Computed values

tetragonal (P4mm) PbZr0.5Ti0.5O3(001) sandwiched between short-circuited V(001) electrodes, 17 cation planes thick, ending in PbO, ordered alloy, bcc V strained to fit the film, single domain
functional: r2SCAN+rVV10
remark: not checked against measurements; the electrode is strained by up to 5.3%; an interface reacted
mid-film out-of-plane polarization as a fraction of the bulk value: 98 %

short-circuited W(110)/Pca2_1-ZrO2(001)/W(110) heterostructure, 8 cation planes thick, bcc W strained to fit the film, abrupt single-domain model, polarization counted from cubic fluorite, with 1/2 O added for each outermost cation at its top interface, polarized away from the top interface
functional: r2SCAN+rVV10
remark: not checked against measurements
mid-film out-of-plane polarization as a fraction of the bulk value: 107 %

short-circuited IrAl(001)/Zn0.67Mg0.33O(0001)/IrAl(001) capacitor with a wurtzite film and Al-terminated electrodes, film of 8 cation planes, ordered alloy, rarer cation arranged in zigzag chains, IrAl in the CsCl structure strained in-plane to the film, one polarization domain
functional: r2SCAN+rVV10
remark: not checked against measurements; the electrode is strained by up to 6.2%; an interface reacted; a band edge is near the Fermi level in r2SCAN+rVV10, so carriers may spill into the film
mid-film out-of-plane polarization as a fraction of the bulk value: 102 %

short-circuited Ru(0001)/Pca2_1-ZrO2(111)/Ru(0001) heterostructure, 6 cation planes thick, hcp Ru strained to fit the film, abrupt single-domain model, polarization counted from cubic fluorite, with 1/2 F added for each outermost cation at its top interface, polarized away from the top interface
functional: r2SCAN+rVV10
remark: not checked against measurements
mid-film out-of-plane polarization as a fraction of the bulk value: 107 %

shorted Al0.75Y0.25N thin-film capacitor (wurtzite structure, (0001) orientation) with ZrB2(0001) electrodes terminated by zirconium, 8 cation layers thick, ordered alloy with zigzag minority-cation chains, AlB2-type ZrB2 strained to match the film, abrupt interfaces, single domain
functional: r2SCAN+rVV10
remark: not checked against measurements; the electrode is strained by up to 5.6%; carriers spilled into the film in r2SCAN+rVV10, so barriers and fields reflect a pinned band edge, not the interface
mid-film out-of-plane polarization as a fraction of the bulk value: 107 %

a shorted capacitor of polar (Pca21) Hf0.5Zr0.5O2 (001) between W(110) electrodes, 8 cation planes thick, ordered alloy, bcc W strained to fit the film, abrupt single-domain model, polarization counted from cubic fluorite, with Nb in place of the metal of the electrode's first plane at its top interface, polarized away from the top interface
functional: r2SCAN+rVV10
remark: not checked against measurements
mid-film out-of-plane polarization as a fraction of the bulk value: 114 %

short-circuited Ru(0001)/Pca2_1-Hf0.5Zr0.5O2(111)/Ru(0001) heterostructure, 6 cation planes thick, ordered alloy, hcp Ru strained to fit the film, abrupt single-domain model, polarization counted from cubic fluorite, with Sn in place of all the outermost cations at its top interface, polarized toward the top interface
functional: r2SCAN+rVV10
remark: not checked against measurements
mid-film out-of-plane polarization as a fraction of the bulk value: 113 %

a shorted capacitor of tetragonal (P4mm) PbTiO3 (001) between Au(001) electrodes, 17 cation planes thick, ending in PbO, fcc Au strained to fit the film, abrupt single-domain model
functional: r2SCAN+rVV10
remark: not checked against measurements; the electrode is strained by up to 5.7%
mid-film out-of-plane polarization as a fraction of the bulk value: 74 %